Calculated properties

- wurtzite AlN in P63mc, interstitial Co, charge -1, no free-carrier scattering, 1e20 defects/cm³, averaged over directions: HSE06 (partly with r²SCAN force constants) + T-matrix and Boltzmann transport (remark: the same calculation in r2SCAN missed its lab check on dopants that give free carriers; the defect's scattering is probably a little low; from a small supercell, whose images affect the defect strongly) lattice thermal conductivity at 200 K 201 W/(m K), lattice thermal conductivity at 400 K 108 W/(m K), lattice thermal conductivity at 600 K 77.9 W/(m K)
- α-Al2O3 in R-3c, Pt on Al's site, charge -3, Pt relaxed off the site, no free-carrier scattering, 1e20 defects/cm³, averaged over directions: HSE06 (partly with r²SCAN force constants) + T-matrix and Boltzmann transport (remark: the same calculation in r2SCAN missed its lab check on dopants that give free carriers; the defect's scattering is probably a little low; may not be converged in the phonon mesh) lattice thermal conductivity at 200 K 25.9 W/(m K), lattice thermal conductivity at 400 K 15.8 W/(m K), lattice thermal conductivity at 600 K 11.8 W/(m K)
- ZnTe in F-43m, Sb on Te's site, charge -1, no free-carrier scattering, 1e20 defects/cm³: HSE06 (partly with r²SCAN force constants) + T-matrix and Boltzmann transport (remark: the same calculation in r2SCAN missed its lab check on dopants that give free carriers; the defect's scattering is probably a little low; the change in the bonds probably reaches beyond the atoms calculated) lattice thermal conductivity at 200 K 27.0 W/(m K), lattice thermal conductivity at 400 K 12.0 W/(m K), lattice thermal conductivity at 600 K 7.25 W/(m K)
- 3C-SiC in F-43m, F on C's site, charge +2, 1 unpaired electron, no free-carrier scattering, 1e20 defects/cm³: HSE06 (partly with r²SCAN force constants) + T-matrix and Boltzmann transport (remark: the same calculation in r2SCAN missed its lab check on dopants that give free carriers; the defect's scattering is probably a little low; leaves out scattering by the defect's spin or reorientation; may not be converged in the phonon mesh; from a small supercell, whose images affect the defect strongly; rough, as an atom is too loosely held to be harmonic) lattice thermal conductivity at 200 K 222 W/(m K), lattice thermal conductivity at 400 K 157 W/(m K), lattice thermal conductivity at 600 K 120 W/(m K)
- beta-Si₃N₄, substitutional Zn on the Si site, 1×10^20 uncharged defects per cm³, each with 2 unpaired electrons, mean over directions: PBEsol (partly with r²SCAN force constants) + T-matrix and Boltzmann transport (remark: the same calculation in r2SCAN missed its lab check; leaves out scattering by the defect's spin or reorientation; may not be converged in the phonon mesh; this method makes the pure crystal's conductivity far too high; the force constants are rough; sensitive to a small gap between the defect's levels) lattice thermal conductivity at 200 K 71.0 W/(m K), lattice thermal conductivity at 400 K 44.1 W/(m K), lattice thermal conductivity at 600 K 33.2 W/(m K)
- zinc indium gallium oxide ZnInGaO₄ in R3m, substitutional Sr on the Zn site, direction-averaged, ordered cell, neutral charge state, n_def = 1×10^20 cm^-3: PBEsol (partly with r²SCAN force constants) + T-matrix and Boltzmann transport (remark: the same calculation in r2SCAN missed its lab check; the real, disordered material conducts heat much less well) lattice thermal conductivity at 200 K 23.3 W/(m K), lattice thermal conductivity at 400 K 11.6 W/(m K), lattice thermal conductivity at 600 K 7.93 W/(m K)